Relaxed structures from a DFT study of Ti substituting for Si at the Σ5 (310)[001] symmetric tilt grain boundary in fluorite CoSi2

They can include metastable forms and reference structures, such as a clean host or a free molecule. Learned potentials proposed many of the starting structures, and made any amorphous part.

A slab (Co58Si115Ti, net moment 0.6 μB), relaxed in r2SCAN with the first 30 atoms held:
174
Lattice="10.6311 0 0 0 8.4046 0 0 0 37.41" pbc="T T F"
Co 8.067 4.074 16.045
Si 1.344 8.139 16.164
Si 9.346 8.125 16.172
Si 1.404 2.187 16.713
Si 9.239 2.201 16.705
Co 5.44 6.574 16.734
Si 6.723 2.365 16.77
Si 3.931 2.54 16.78
Co 0.066 6.302 16.896
Co 10.599 3.744 17.556
Si 6.369 4.648 17.812
Co 4.032 4.795 17.834
Si 8.862 5.316 17.937
Co 2.718 0.79 18.036
Si 1.79 5.16 17.973
Si 3.649 7.077 18.015
Si 7.239 7.159 17.986
Co 8.003 0.861 18.071
Si 0.05 6.97 18.975
Si 9.291 2.719 19.149
Si 6.713 2.516 19.182
Si 1.285 2.681 19.154
Si 3.923 2.696 19.159
Co 5.461 6.512 19.225
Co 7.825 4.416 19.842
Si 6.624 0.042 19.986
Si 4.031 0.055 19.976
Si 9.226 0.244 19.969
Si 1.411 0.268 19.961
Co 2.617 4.339 19.97
Si 10.602 1.489 6.482
Si 1.519 5.89 6.744
Co 5.317 1.504 6.829
Si 3.985 5.648 6.919
Ti 10.565 3.996 7.268
Si 1.371 8.213 7.542
Co 7.916 4.015 7.634
Co 2.623 4.058 7.602
Si 9.183 8.214 7.601
Si 4.034 8.284 7.622
Si 6.696 8.3 7.637
Co 5.354 6.593 8.334
Co 10.589 6.573 8.319
Si 1.413 2.312 8.431
Si 6.613 2.34 8.449
Si 4.001 2.42 8.416
Si 9.187 2.289 8.451
Co 2.651 0.654 9.234
Si 3.998 4.886 9.275
Si 6.624 4.939 9.281
Si 1.378 4.962 9.287
Si 9.199 4.989 9.252
Co 7.976 0.703 9.367
Co 10.619 3.268 9.971
Si 1.292 7.406 10.048
Co 5.314 3.234 10.129
Si 4.033 7.416 10.081
Si 6.625 7.424 10.104
Si 9.316 7.416 10.092
Si 3.982 1.53 10.921
Si 1.318 1.561 10.905
Co 2.675 5.772 10.93
Si 6.623 1.553 10.986
Si 9.335 1.576 10.966
Co 7.955 5.765 10.972
Si 1.319 4.061 11.733
Si 9.305 4.061 11.727
Co 0.026 8.268 11.746
Si 3.982 4.079 11.806
Si 6.633 4.084 11.802
Co 5.303 8.257 11.796
Co 2.646 2.377 12.586
Co 7.984 2.405 12.63
Si 1.348 6.592 12.63
Si 9.307 6.607 12.626
Si 3.974 6.586 12.669
Si 6.65 6.6 12.669
Si 1.348 0.679 13.436
Si 9.316 0.703 13.417
Co 10.616 4.885 13.405
Si 3.996 0.728 13.482
Si 6.63 0.731 13.473
Co 5.302 4.902 13.517
Si 1.277 3.169 14.246
Si 3.916 3.248 14.286
Si 9.33 3.194 14.288
Si 6.685 3.257 14.308
Co 2.664 7.456 14.375
Co 8.019 7.488 14.35
Si 1.316 5.754 15.049
Si 6.725 5.725 15.086
Si 9.325 5.742 15.102
Co 10.627 1.39 15.152
Co 5.307 1.636 15.221
Si 3.951 5.671 15.245
Si 6.648 8.329 15.946
Co 2.458 4.044 15.958
Si 4.021 8.329 15.98
Co 5.304 1.787 20.725
Co 10.595 1.866 20.807
Si 1.344 6.005 20.831
Si 9.252 6.011 20.797
Si 3.96 5.982 20.881
Si 6.673 6.019 21.014
Si 9.229 3.546 21.624
Co 2.646 7.728 21.644
Si 1.321 3.53 21.663
Si 3.979 3.489 21.664
Si 6.601 3.497 21.658
Co 7.99 7.737 21.681
Si 1.31 1.005 22.491
Si 3.985 0.998 22.503
Si 6.614 0.993 22.51
Si 9.291 1.024 22.508
Co 10.588 5.203 22.468
Co 5.29 5.163 22.565
Co 2.651 2.677 23.328
Co 7.938 2.69 23.322
Si 1.319 6.87 23.339
Si 3.961 6.874 23.354
Si 6.624 6.886 23.379
Si 9.28 6.878 23.367
Co 5.294 0.155 24.202
Co 10.617 0.16 24.159
Si 3.959 4.335 24.22
Si 6.621 4.341 24.231
Si 1.303 4.363 24.171
Si 9.282 4.357 24.179
Si 1.31 1.843 24.989
Si 9.273 1.843 25.01
Si 3.982 1.857 25.026
Si 6.615 1.854 25.036
Co 7.934 6.032 25.048
Co 2.648 6.025 25.055
Si 1.357 7.763 25.808
Si 9.239 7.757 25.817
Co 5.294 3.548 25.936
Co 10.623 3.508 25.879
Si 3.974 7.72 25.892
Si 6.587 7.699 25.916
Co 2.644 1.032 26.689
Co 7.926 0.999 26.707
Si 1.308 5.205 26.722
Si 9.295 5.205 26.677
Si 3.903 5.183 26.777
Si 6.67 5.194 26.77
Co 10.626 6.972 27.404
Si 9.303 2.638 27.534
Si 1.286 2.66 27.562
Si 3.955 2.695 27.564
Si 6.65 2.716 27.611
Co 5.243 6.834 27.667
Si 1.266 0.211 28.345
Si 6.637 0.119 28.397
Si 3.933 0.202 28.386
Si 9.239 0.172 28.419
Co 8.121 4.362 28.448
Co 2.523 4.35 28.566
Si 9.393 6.151 29.03
Si 1.229 6.143 29.167
Co 5.305 1.802 29.27
Co 10.579 1.846 29.299
Si 6.544 5.894 29.251
Si 3.791 6.162 29.255
Si 4.2 3.628 29.944
Co 10.582 4.327 30.049
Co 2.517 7.828 30.049
Si 8.759 2.904 30.141
Co 7.923 7.54 30.076
Si 1.773 2.871 30.152
Co 6.561 3.64 30.223
Si 6.992 1.158 30.643
Si 3.638 1.241 30.692
Si 8.255 5.233 30.916

A slab (Co58Si115Ti, net moment 1.9 μB), relaxed in r2SCAN with the first 30 atoms held:
174
Lattice="10.6311 0 0 0 8.4046 0 0 0 37.41" pbc="T T F"
Co 8.067 4.074 16.045
Si 1.344 8.139 16.164
Si 9.346 8.125 16.172
Si 1.404 2.187 16.713
Si 9.239 2.201 16.705
Co 5.44 6.574 16.734
Si 6.723 2.365 16.77
Si 3.931 2.54 16.78
Co 0.066 6.302 16.896
Co 10.599 3.744 17.556
Si 6.369 4.648 17.812
Co 4.032 4.795 17.834
Si 8.862 5.316 17.937
Co 2.718 0.79 18.036
Si 1.79 5.16 17.973
Si 3.649 7.077 18.015
Si 7.239 7.159 17.986
Co 8.003 0.861 18.071
Si 0.05 6.97 18.975
Si 9.291 2.719 19.149
Si 6.713 2.516 19.182
Si 1.285 2.681 19.154
Si 3.923 2.696 19.159
Co 5.461 6.512 19.225
Co 7.825 4.416 19.842
Si 6.624 0.042 19.986
Si 4.031 0.055 19.976
Si 9.226 0.244 19.969
Si 1.411 0.268 19.961
Co 2.617 4.339 19.97
Si 10.571 1.451 6.496
Ti 2.483 1.693 6.553
Co 5.276 1.567 6.781
Si 9.381 5.711 6.82
Si 1.232 5.656 6.855
Si 3.92 5.652 6.88
Co 2.619 4.029 7.535
Si 1.38 8.066 7.536
Si 9.215 8.139 7.533
Si 4.028 8.247 7.468
Co 7.967 4.104 7.571
Si 6.641 8.338 7.63
Co 5.315 6.592 8.3
Si 6.644 2.42 8.393
Si 9.242 2.446 8.421
Si 1.226 2.451 8.498
Si 4.06 2.456 8.461
Co 0.006 6.616 8.55
Co 2.672 0.729 9.143
Si 6.648 4.939 9.218
Co 7.991 0.717 9.259
Si 1.346 4.918 9.297
Si 3.987 4.911 9.262
Si 9.256 4.926 9.259
Si 4.011 7.447 10.041
Co 10.603 3.248 10.098
Co 5.321 3.259 10.128
Si 6.628 7.429 10.058
Si 1.382 7.477 10.127
Si 9.286 7.465 10.15
Si 1.342 1.544 10.911
Si 3.98 1.544 10.9
Si 6.654 1.571 10.933
Si 9.299 1.556 10.949
Co 2.701 5.776 10.941
Co 7.94 5.774 10.944
Si 1.343 4.079 11.768
Si 3.994 4.081 11.809
Si 6.634 4.091 11.792
Si 9.272 4.076 11.765
Co 0.028 8.285 11.793
Co 5.311 8.275 11.753
Co 2.664 2.373 12.59
Co 7.963 2.402 12.63
Si 1.353 6.593 12.634
Si 9.299 6.605 12.619
Si 3.994 6.606 12.666
Si 6.649 6.612 12.657
Si 9.297 0.72 13.426
Co 10.616 4.898 13.422
Si 1.367 0.69 13.456
Si 4.012 0.725 13.472
Si 6.623 0.73 13.459
Co 5.309 4.914 13.517
Si 1.28 3.17 14.243
Si 9.325 3.197 14.284
Si 3.926 3.254 14.286
Si 6.681 3.26 14.31
Co 8.015 7.489 14.345
Co 2.677 7.458 14.371
Si 6.729 5.726 15.087
Si 9.318 5.747 15.107
Si 1.325 5.763 15.057
Co 10.626 1.393 15.155
Co 5.308 1.635 15.222
Si 3.953 5.672 15.246
Si 6.649 8.331 15.944
Co 2.46 4.044 15.958
Si 4.024 8.332 15.982
Co 5.304 1.788 20.725
Co 10.595 1.865 20.806
Si 1.345 6.005 20.829
Si 9.25 6.01 20.795
Si 3.964 5.98 20.884
Si 6.669 6.015 21.016
Si 9.227 3.544 21.624
Co 2.646 7.728 21.642
Si 1.322 3.529 21.663
Si 3.978 3.488 21.667
Si 6.601 3.497 21.661
Co 7.989 7.736 21.68
Si 1.308 1.007 22.491
Si 3.986 0.998 22.503
Si 6.615 0.992 22.507
Si 9.289 1.024 22.506
Co 10.589 5.202 22.463
Co 5.291 5.161 22.573
Co 2.651 2.678 23.333
Co 7.936 2.687 23.325
Si 1.315 6.872 23.334
Si 3.964 6.876 23.353
Si 6.627 6.884 23.381
Si 9.283 6.876 23.363
Co 5.3 0.159 24.199
Co 10.612 0.16 24.155
Si 3.963 4.332 24.232
Si 6.619 4.334 24.242
Si 1.298 4.362 24.17
Si 9.282 4.356 24.175
Si 1.296 1.848 24.987
Si 6.623 1.846 25.046
Si 9.27 1.841 25.015
Si 3.982 1.85 25.026
Co 2.642 6.026 25.045
Co 7.947 6.026 25.042
Si 1.345 7.754 25.802
Si 9.246 7.754 25.819
Co 10.609 3.514 25.876
Si 3.974 7.717 25.882
Si 6.611 7.705 25.901
Co 5.294 3.525 25.956
Co 2.625 1.021 26.669
Co 7.944 1.003 26.73
Si 1.29 5.225 26.706
Si 9.298 5.215 26.695
Si 3.895 5.171 26.764
Si 6.69 5.171 26.758
Co 10.629 6.997 27.43
Si 1.284 2.665 27.553
Si 3.919 2.686 27.584
Si 6.643 2.698 27.631
Si 9.313 2.653 27.558
Co 5.278 6.808 27.592
Si 3.975 0.189 28.336
Si 6.641 0.093 28.388
Si 1.287 0.226 28.385
Si 9.261 0.199 28.463
Co 2.491 4.374 28.506
Co 8.1 4.371 28.468
Si 9.403 6.17 29.051
Co 5.296 1.781 29.23
Si 6.533 5.907 29.234
Si 3.883 6.061 29.249
Si 1.276 6.185 29.179
Co 0.004 1.871 29.332
Si 4.119 3.559 29.972
Co 10.582 4.378 30.039
Co 2.649 7.819 29.985
Si 8.785 2.91 30.136
Co 7.91 7.549 30.085
Si 1.791 2.935 30.161
Co 6.545 3.582 30.236
Si 6.985 1.186 30.612
Si 8.227 5.233 30.911

A slab (Co58Si115Ti), relaxed in r2SCAN with the first 30 atoms held:
174
Lattice="10.6311 0 0 0 8.4046 0 0 0 37.41" pbc="T T F"
Co 8.067 4.074 16.045
Si 1.344 8.139 16.164
Si 9.346 8.125 16.172
Si 1.404 2.187 16.713
Si 9.239 2.201 16.705
Co 5.44 6.574 16.734
Si 6.723 2.365 16.77
Si 3.931 2.54 16.78
Co 0.066 6.302 16.896
Co 10.599 3.744 17.556
Si 6.369 4.648 17.812
Co 4.032 4.795 17.834
Si 8.862 5.316 17.937
Co 2.718 0.79 18.036
Si 1.79 5.16 17.973
Si 3.649 7.077 18.015
Si 7.239 7.159 17.986
Co 8.003 0.861 18.071
Si 0.05 6.97 18.975
Si 9.291 2.719 19.149
Si 6.713 2.516 19.182
Si 1.285 2.681 19.154
Si 3.923 2.696 19.159
Co 5.461 6.512 19.225
Co 7.825 4.416 19.842
Si 6.624 0.042 19.986
Si 4.031 0.055 19.976
Si 9.226 0.244 19.969
Si 1.411 0.268 19.961
Co 2.617 4.339 19.97
Si 10.624 1.45 6.502
Co 5.287 1.533 6.808
Si 9.371 5.751 6.824
Si 1.227 5.725 6.862
Si 3.936 5.68 6.882
Co 2.613 4.083 7.545
Co 7.978 4.1 7.561
Si 1.393 8.197 7.587
Si 9.22 8.179 7.566
Si 3.966 8.306 7.597
Si 6.634 8.349 7.654
Co 5.323 6.604 8.299
Si 1.301 2.383 8.418
Si 3.968 2.435 8.399
Si 6.643 2.422 8.401
Si 9.284 2.43 8.398
Co 0 6.637 8.54
Si 3.979 4.899 9.248
Si 6.645 4.932 9.204
Si 9.268 4.924 9.246
Co 2.662 0.712 9.265
Co 7.988 0.727 9.275
Si 1.341 4.91 9.27
Co 5.308 3.253 10.104
Co 10.616 3.251 10.078
Si 4.024 7.426 10.056
Si 6.633 7.428 10.064
Si 1.349 7.46 10.143
Si 9.289 7.468 10.154
Si 1.318 1.562 10.93
Si 3.994 1.557 10.922
Si 6.642 1.575 10.928
Si 9.314 1.562 10.945
Co 2.696 5.77 10.935
Co 7.941 5.765 10.936
Si 1.345 4.071 11.759
Si 3.99 4.078 11.795
Si 6.629 4.087 11.775
Si 9.278 4.071 11.752
Co 0.016 8.284 11.82
Co 5.321 8.269 11.762
Co 2.665 2.381 12.606
Co 7.961 2.401 12.62
Si 1.354 6.593 12.634
Si 9.294 6.6 12.62
Si 3.992 6.599 12.668
Si 6.652 6.604 12.656
Si 9.287 0.722 13.434
Co 10.615 4.896 13.412
Si 1.37 0.693 13.461
Si 4.014 0.725 13.472
Si 6.625 0.729 13.463
Co 5.31 4.905 13.506
Si 1.278 3.176 14.248
Si 9.323 3.198 14.279
Si 3.928 3.255 14.292
Si 6.683 3.259 14.304
Co 8.012 7.484 14.347
Co 2.678 7.458 14.373
Si 6.72 5.722 15.085
Si 9.321 5.746 15.105
Si 1.323 5.762 15.053
Co 10.624 1.397 15.156
Co 5.31 1.634 15.223
Si 3.96 5.67 15.24
Si 6.65 8.329 15.945
Co 2.46 4.047 15.96
Si 4.025 8.332 15.983
Co 5.305 1.787 20.723
Co 10.595 1.864 20.81
Si 1.351 6.01 20.825
Si 9.245 6.014 20.784
Si 3.971 5.975 20.891
Si 6.663 6.011 21.02
Si 9.228 3.55 21.619
Si 1.322 3.528 21.66
Si 3.983 3.491 21.659
Si 6.599 3.498 21.656
Co 2.647 7.729 21.651
Co 7.99 7.733 21.678
Co 10.585 5.215 22.446
Si 1.298 0.999 22.497
Si 3.99 0.993 22.494
Si 6.624 0.992 22.499
Si 9.285 1.025 22.511
Co 5.295 5.151 22.591
Co 2.665 2.673 23.323
Co 7.93 2.695 23.316
Si 1.301 6.881 23.341
Si 3.963 6.864 23.355
Si 6.636 6.878 23.384
Si 9.287 6.887 23.366
Si 1.302 4.369 24.133
Si 9.26 4.389 24.149
Co 5.315 0.152 24.188
Co 10.583 0.164 24.19
Si 3.976 4.321 24.254
Si 6.636 4.356 24.27
Si 1.286 1.849 24.95
Si 6.627 1.847 25.031
Si 9.233 1.849 25.033
Si 4.013 1.854 25.009
Co 2.624 6.007 25.047
Co 7.972 6.077 25.06
Co 10.6 3.551 25.805
Si 1.301 7.713 25.832
Si 3.977 7.68 25.828
Si 6.619 7.73 25.923
Si 9.247 7.811 25.943
Co 5.337 3.507 26
Co 2.645 0.981 26.597
Si 1.265 5.247 26.734
Si 9.319 5.261 26.718
Co 7.89 1.081 26.827
Si 3.863 5.121 26.757
Si 6.723 5.178 26.756
Si 1.338 2.667 27.333
Si 3.934 2.636 27.546
Si 9.37 2.745 27.51
Co 5.234 6.772 27.57
Co 10.62 7.022 27.573
Si 6.553 2.724 27.836
Si 3.904 0.087 28.258
Si 6.498 0.099 28.414
Si 1.287 0.279 28.353
Co 2.486 4.229 28.467
Co 8.137 4.393 28.466
Ti 9.205 0.388 28.732
Si 6.385 5.725 29.235
Si 3.785 6.041 29.187
Si 9.306 6.236 29.158
Co 0.505 2.257 29.339
Si 1.226 6.074 29.293
Co 4.941 1.719 29.415
Si 8.865 2.811 29.986
Co 2.62 7.814 29.951
Co 6.516 3.495 30.125
Si 4.178 3.776 30.142
Si 2.704 1.658 30.189
Co 7.633 7.43 30.17
Co 10.316 4.536 30.278
Si 7.05 1.233 30.536
Si 1.752 3.781 30.718
Si 8.041 5.112 30.904

A slab (Co58Si115Ti, net moment 1.4 μB), relaxed in r2SCAN with the first 30 atoms held:
174
Lattice="10.6311 0 0 0 8.4046 0 0 0 37.41" pbc="T T F"
Co 8.067 4.074 16.045
Si 1.344 8.139 16.164
Si 9.346 8.125 16.172
Si 1.404 2.187 16.713
Si 9.239 2.201 16.705
Co 5.44 6.574 16.734
Si 6.723 2.365 16.77
Si 3.931 2.54 16.78
Co 0.066 6.302 16.896
Co 10.599 3.744 17.556
Si 6.369 4.648 17.812
Co 4.032 4.795 17.834
Si 8.862 5.316 17.937
Co 2.718 0.79 18.036
Si 1.79 5.16 17.973
Si 3.649 7.077 18.015
Si 7.239 7.159 17.986
Co 8.003 0.861 18.071
Si 0.05 6.97 18.975
Si 9.291 2.719 19.149
Si 6.713 2.516 19.182
Si 1.285 2.681 19.154
Si 3.923 2.696 19.159
Co 5.461 6.512 19.225
Co 7.825 4.416 19.842
Si 6.624 0.042 19.986
Si 4.031 0.055 19.976
Si 9.226 0.244 19.969
Si 1.411 0.268 19.961
Co 2.617 4.339 19.97
Si 0.227 1.327 6.479
Co 5.279 1.536 6.805
Si 9.398 5.797 6.824
Si 4.223 5.411 6.869
Si 1.26 5.683 6.863
Co 2.688 4.046 7.516
Co 7.865 4.262 7.548
Si 1.537 8.073 7.517
Si 9.322 8.17 7.622
Si 4.005 8.275 7.614
Si 6.588 8.346 7.655
Ti 9.259 2.494 8.149
Co 5.349 6.573 8.293
Si 1.341 2.356 8.426
Si 3.991 2.411 8.425
Si 6.607 2.467 8.401
Co 0.063 6.614 8.586
Co 7.964 0.727 9.205
Si 1.384 4.865 9.239
Si 9.26 4.955 9.246
Co 2.695 0.693 9.28
Si 3.978 4.887 9.275
Si 6.623 4.935 9.285
Co 10.614 3.253 10.034
Co 5.298 3.245 10.143
Si 4.048 7.405 10.059
Si 6.642 7.426 10.07
Si 9.285 7.471 10.137
Si 1.366 7.482 10.159
Si 3.997 1.543 10.944
Si 1.317 1.567 10.916
Si 6.654 1.56 10.917
Si 9.303 1.575 10.879
Co 2.692 5.766 10.934
Co 7.953 5.769 10.964
Si 9.29 4.057 11.737
Si 1.34 4.067 11.751
Si 3.981 4.072 11.816
Si 6.635 4.085 11.791
Co 0.003 8.295 11.809
Co 5.329 8.261 11.771
Co 2.655 2.373 12.61
Co 7.97 2.393 12.61
Si 1.348 6.595 12.63
Si 9.302 6.607 12.63
Si 3.99 6.595 12.669
Si 6.658 6.604 12.671
Si 9.286 0.724 13.429
Co 10.617 4.892 13.41
Si 1.364 0.686 13.46
Si 4.014 0.722 13.474
Si 6.628 0.729 13.466
Co 5.308 4.906 13.513
Si 1.275 3.172 14.249
Si 9.32 3.196 14.276
Si 3.924 3.252 14.295
Si 6.687 3.256 14.301
Co 2.676 7.454 14.37
Co 8.016 7.487 14.354
Si 6.722 5.72 15.089
Si 9.322 5.743 15.105
Si 1.321 5.762 15.053
Co 10.623 1.396 15.155
Co 5.31 1.635 15.223
Si 3.958 5.671 15.245
Si 6.649 8.331 15.948
Co 2.458 4.047 15.96
Si 4.023 8.33 15.98
Co 5.304 1.787 20.725
Co 10.595 1.866 20.807
Si 1.343 6.004 20.832
Si 9.252 6.011 20.797
Si 3.96 5.981 20.881
Si 6.672 6.018 21.014
Si 9.229 3.545 21.624
Co 2.646 7.727 21.644
Si 1.321 3.53 21.664
Si 3.978 3.489 21.664
Si 6.601 3.497 21.659
Co 7.99 7.737 21.681
Si 1.309 1.005 22.491
Si 3.985 0.997 22.503
Si 6.614 0.993 22.511
Si 9.291 1.024 22.507
Co 10.588 5.203 22.469
Co 5.29 5.163 22.566
Co 2.65 2.677 23.328
Co 7.937 2.689 23.322
Si 1.318 6.87 23.339
Si 3.961 6.873 23.354
Si 6.623 6.886 23.379
Si 9.28 6.877 23.367
Co 5.293 0.154 24.202
Co 10.616 0.159 24.159
Si 3.959 4.335 24.221
Si 6.621 4.341 24.232
Si 1.303 4.363 24.171
Si 9.281 4.356 24.18
Si 1.31 1.843 24.989
Si 9.273 1.843 25.01
Si 3.982 1.857 25.027
Si 6.615 1.854 25.036
Co 7.934 6.031 25.048
Co 2.648 6.024 25.054
Si 1.357 7.762 25.808
Si 9.239 7.757 25.817
Co 5.295 3.547 25.937
Co 10.622 3.508 25.879
Si 3.973 7.72 25.892
Si 6.587 7.698 25.916
Co 2.644 1.032 26.689
Co 7.925 0.999 26.708
Si 1.308 5.205 26.722
Si 9.295 5.204 26.677
Si 3.903 5.182 26.776
Si 6.67 5.193 26.771
Co 10.626 6.972 27.405
Si 9.303 2.638 27.535
Si 1.286 2.66 27.563
Si 3.955 2.694 27.564
Si 6.65 2.716 27.612
Co 5.243 6.834 27.667
Si 1.266 0.211 28.345
Si 6.637 0.118 28.397
Si 3.932 0.201 28.386
Si 9.239 0.172 28.42
Co 8.12 4.362 28.449
Co 2.523 4.35 28.565
Si 9.393 6.151 29.03
Si 1.229 6.142 29.167
Co 5.304 1.801 29.27
Co 10.579 1.845 29.3
Si 6.543 5.894 29.252
Si 3.79 6.161 29.255
Si 4.199 3.628 29.944
Co 10.58 4.327 30.049
Co 2.516 7.827 30.05
Si 8.759 2.902 30.141
Co 7.922 7.539 30.076
Si 1.772 2.872 30.152
Co 6.561 3.639 30.224
Si 6.991 1.158 30.643
Si 3.636 1.241 30.692
Si 8.254 5.232 30.916

A slab (Co58Si115Ti, net moment 1.3 μB), relaxed in r2SCAN with the first 30 atoms held:
174
Lattice="10.6311 0 0 0 8.4046 0 0 0 37.41" pbc="T T F"
Co 8.067 4.074 16.045
Si 1.344 8.139 16.164
Si 9.346 8.125 16.172
Si 1.404 2.187 16.713
Si 9.239 2.201 16.705
Co 5.44 6.574 16.734
Si 6.723 2.365 16.77
Si 3.931 2.54 16.78
Co 0.066 6.302 16.896
Co 10.599 3.744 17.556
Si 6.369 4.648 17.812
Co 4.032 4.795 17.834
Si 8.862 5.316 17.937
Co 2.718 0.79 18.036
Si 1.79 5.16 17.973
Si 3.649 7.077 18.015
Si 7.239 7.159 17.986
Co 8.003 0.861 18.071
Si 0.05 6.97 18.975
Si 9.291 2.719 19.149
Si 6.713 2.516 19.182
Si 1.285 2.681 19.154
Si 3.923 2.696 19.159
Co 5.461 6.512 19.225
Co 7.825 4.416 19.842
Si 6.624 0.042 19.986
Si 4.031 0.055 19.976
Si 9.226 0.244 19.969
Si 1.411 0.268 19.961
Co 2.617 4.339 19.97
Si 10.444 1.626 6.53
Co 5.359 1.611 6.833
Si 1.129 5.55 6.805
Si 9.263 5.801 6.829
Si 3.449 6.145 6.957
Ti 1.423 8.184 7.374
Co 2.655 4.092 7.594
Co 7.924 4.1 7.574
Si 9.243 8.207 7.6
Si 6.609 8.329 7.648
Si 4.057 8.388 7.583
Co 5.27 6.586 8.327
Si 1.308 2.377 8.389
Si 3.994 2.451 8.43
Si 9.232 2.462 8.426
Si 6.645 2.421 8.451
Co 10.617 6.618 8.494
Co 2.655 0.713 9.224
Si 6.633 4.941 9.218
Si 9.247 4.909 9.243
Co 7.966 0.713 9.285
Si 1.338 4.918 9.275
Si 3.982 4.902 9.265
Co 10.62 3.242 10.067
Co 5.319 3.253 10.146
Si 3.994 7.431 10.071
Si 6.618 7.412 10.062
Si 1.351 7.451 10.086
Si 9.298 7.456 10.144
Si 1.33 1.556 10.918
Si 3.989 1.557 10.926
Si 6.633 1.558 10.95
Si 9.317 1.554 10.936
Co 7.947 5.768 10.941
Co 2.683 5.761 10.952
Si 9.283 4.067 11.748
Si 1.339 4.062 11.76
Si 3.985 4.079 11.809
Si 6.639 4.099 11.792
Co 0.025 8.281 11.795
Co 5.313 8.26 11.764
Co 2.661 2.376 12.612
Co 7.966 2.397 12.615
Si 1.35 6.597 12.631
Si 9.296 6.604 12.619
Si 3.989 6.59 12.674
Si 6.653 6.604 12.659
Si 9.3 0.714 13.425
Co 10.614 4.898 13.411
Si 1.361 0.689 13.457
Si 4.01 0.721 13.474
Si 6.629 0.726 13.464
Co 5.316 4.903 13.518
Si 1.274 3.174 14.248
Si 9.322 3.195 14.277
Si 3.926 3.255 14.295
Si 6.689 3.256 14.308
Co 8.015 7.485 14.348
Co 2.675 7.456 14.374
Si 6.725 5.724 15.089
Si 9.321 5.747 15.105
Si 1.32 5.762 15.051
Co 10.622 1.397 15.156
Co 5.311 1.633 15.22
Si 3.958 5.67 15.243
Si 6.651 8.329 15.946
Co 2.457 4.046 15.96
Si 4.025 8.331 15.981
Co 5.304 1.787 20.725
Co 10.595 1.866 20.807
Si 1.344 6.004 20.832
Si 9.252 6.011 20.798
Si 3.96 5.982 20.881
Si 6.672 6.018 21.014
Si 9.229 3.546 21.624
Co 2.646 7.728 21.644
Si 1.321 3.53 21.663
Si 3.979 3.489 21.664
Si 6.601 3.497 21.658
Co 7.99 7.737 21.681
Si 1.31 1.005 22.491
Si 3.985 0.998 22.504
Si 6.614 0.993 22.511
Si 9.291 1.024 22.508
Co 10.588 5.203 22.468
Co 5.29 5.163 22.565
Co 2.651 2.677 23.328
Co 7.937 2.69 23.322
Si 1.319 6.87 23.339
Si 3.961 6.874 23.354
Si 6.624 6.886 23.379
Si 9.28 6.878 23.367
Co 5.294 0.155 24.202
Co 10.617 0.16 24.159
Si 3.959 4.335 24.221
Si 6.621 4.341 24.232
Si 1.303 4.363 24.171
Si 9.281 4.357 24.18
Si 1.31 1.843 24.989
Si 9.273 1.843 25.01
Si 3.982 1.857 25.027
Si 6.615 1.854 25.036
Co 7.934 6.031 25.048
Co 2.648 6.024 25.055
Si 1.358 7.763 25.808
Si 9.239 7.757 25.817
Co 5.295 3.548 25.937
Co 10.622 3.508 25.879
Si 3.974 7.72 25.892
Si 6.587 7.699 25.916
Co 2.644 1.032 26.689
Co 7.926 0.999 26.708
Si 1.308 5.205 26.722
Si 9.295 5.205 26.677
Si 3.903 5.182 26.777
Si 6.67 5.194 26.771
Co 10.627 6.972 27.404
Si 9.303 2.639 27.535
Si 1.286 2.66 27.563
Si 3.956 2.695 27.564
Si 6.65 2.716 27.612
Co 5.243 6.834 27.667
Si 1.266 0.211 28.345
Si 6.637 0.118 28.397
Si 3.932 0.202 28.386
Si 9.239 0.172 28.419
Co 8.12 4.363 28.449
Co 2.523 4.349 28.566
Si 9.395 6.151 29.03
Si 1.229 6.142 29.167
Co 5.306 1.801 29.27
Co 10.579 1.845 29.3
Si 6.542 5.894 29.252
Si 3.791 6.161 29.254
Si 4.199 3.628 29.945
Co 10.582 4.326 30.049
Co 2.517 7.827 30.049
Si 8.759 2.902 30.14
Co 7.923 7.539 30.075
Si 1.773 2.869 30.151
Co 6.561 3.64 30.224
Si 6.992 1.157 30.644
Si 3.638 1.24 30.692
Si 8.254 5.232 30.915
